{"formula": "alpha-GaN", "case": "Ca–Fe defect pair (Ca_Ga–Fe_Ga), charge 0, spin 2, about Cs symmetry, nucleus: Ga with 4 N at 1.94 to 1.97 Å, 3.16 Å from the atom with the most spin, mean of 2 alike", "xc": "r2SCAN on HSE06 geometries", "remark": "the isotropic part lacks core polarization; in a test radical the isotropic part was over 25% off the all-electron value", "⁶⁹Ga isotropic hyperfine coupling [MHz]": 10.8, "b(⁶⁹Ga) (axial hf term, A∥ = a + 2b) [MHz]": 1.20}
{"formula": "zinc-blende GaAs", "case": "Ga–S defect pair (Ga_As–S_As), charge +1, spin 1, about Cs symmetry, nucleus: Ga with 4 Ga at 2.39 to 2.52 Å, part of the defect and with the most spin", "xc": "r2SCAN on HSE06 geometries", "remark": "the ground state is unsure; the isotropic part lacks core polarization; in a test radical the isotropic part was over 25% off the all-electron value", "⁶⁹Ga isotropic hyperfine coupling [MHz]": -118, "b(⁶⁹Ga) (axial hf term, A∥ = a + 2b) [MHz]": -38.9}